Crystal  Symmetry  System  Functional  Remark  Shortest distance from Nd to its first shell of neighbours [Å]
NdNi4Cu  Cmmm  +0.75% (001) biaxial strain  GGA-PBEsol  doubtful: the cells may be in different spin or electronic states, so their differences needn't come from the stated change  2.787